DFT results

Formula; Space group; System; Method; Remark; Result
pristine Ir(111); -; N atom (bonded to O and Co) of intact adsorbed Co(CO)3(NO), adsorption density 0.98 nm⁻²; r²SCAN+rVV10; at best metastable, as a reacted form is lower; "N-O bond distance 1.14 Å; N-Co bond distance 1.62 Å; vertical position with respect to the top non-H surface atom prior to adsorption 3.8 Å"
C on Si's site near the interface of nitrided SiO2 on 4H-SiC(11-20); -; 3.7 Å into the 4H-SiC from interface 1, at a site bonded to 4 C; DFT (r2SCAN); "one site in one model; one charge is only metastable; the same calculation in HSE06 missed its lab check"; "ε(+1/0) − E_VBM, 4H-SiC -0.08 eV; ε(0/-1) − E_VBM, 4H-SiC 2.61 eV; ε(-1/-2) − E_VBM, 4H-SiC 3.03 eV"
ZnO; P63mc; wurtzite structure, in uniaxial strain normal to (11-20), lateral lattice held; DFT (r2SCAN); -; "Zn-O bond length (most elongated bond of this type) under a tensile strain of 0% 1.973 Å; Zn-O bond length (most elongated bond of this type) under a tensile strain of 1.2% 1.981 Å; Zn-O bond length (most elongated bond of this type) under a tensile strain of 3% 1.995 Å; Zn-O bond length (most elongated bond of this type) under a tensile strain of 6% 2.021 Å; Zn-O bond length (most elongated bond of this type) under a tensile strain of 9% 2.051 Å; Zn-O bond length (most elongated bond of this type) under a tensile strain of 12% 2.086 Å"
a 6-atom Mg cluster on Si(100)-(2×1), with one H on each dimer atom; -; unreacted with the surface; DFT (PBEsol); "the same calculation in r2SCAN+rVV10 missed its lab check; a lower flat form between the capping groups may have been missed; a larger cell may hold a lower, longer shape; rests on an intact structure that is metastable against reacting with the surface"; energy of the non-flat (heaped or upright) geometry referenced to the flat-lying geometry -0.79 eV
beta-Si3N4; -; Si_{N}-Mg_{Si} complex, charge 0, spin 1/2, on the N site with 3 Si at a mean 1.73 Å, about Cs symmetry, nucleus: N with 3 Si at 1.72 to 1.74 Å, 3.68 Å from the atom with the most spin, mean of 2 alike; r²SCAN on HSE06 geometries; -; "e²Qq/h (¹⁴N) -2.12 MHz; local spin population from Voronoi analysis 0.019 electrons"
amorphous Si2N2O with 1.7 NH2, 3.4 OH and 3.4 NH per nm²; -; etch step (*N)(*O)2Si(NH2) + HF(g) → (*N)(*O)SiF(NH2) + *OH (HF breaking the Si-O back bond), at the Si that starts bonded to O at 1.63, O at 1.64, N at 1.71 and N at 1.72 Å, whose 1.63 Å bond breaks, 1.18 nm² cell; r²SCAN+rVV10; "this method missed its lab check on barriers; its edge-sharing tetrahedra may be unusually reactive; one patch of a glass that a learned potential made; one site of one small amorphous model; the surface is metastable, as it has a lower form"; "activation energy from the adsorbed state 1.05 eV; energy of the transition state with respect to the infinitely separated reactants 0.06 eV; E_a,rev 0.42 eV"
zinc-blende SiGe; -; v_{Si}-B_{Si} complex, alloy with ordered site occupancy, spin-only moment 1 μ_B at charge state -2, 0 μ_B at charge state -3; DD-r²SCAN; "the spin is unsure; the same atoms are lower as another defect; a lower electronic state was found; the pair isn't bound at some charges; a real capture probably passes through an excited state; such barriers missed their lab check, and real ones can be far lower"; "ΔE_b for electron capture, q = -2 (classical, from potential energy curves along the configuration coordinate) 0.05 eV; electron capture barrier from Marcus theory (initial charge state -2) 0.05 eV; hole capture barrier from Marcus theory (initial charge state -3) 0.86 eV"
a 5-layer stack of H-MoTe2 in AbA BcB CaC AbA CaC stacking; -; sites lettered from the bottom, anions in capitals; r²SCAN+rVV10; -; "interlayer spacing between layers 1 and 2 from the bottom (nearest atomic planes) 3.564 Å; interlayer spacing between layers 2 and 3 from the bottom (nearest atomic planes) 3.556 Å; interlayer spacing between layers 3 and 4 from the bottom (nearest atomic planes) 3.559 Å; interlayer spacing between layers 4 and 5 from the bottom (nearest atomic planes) 3.566 Å"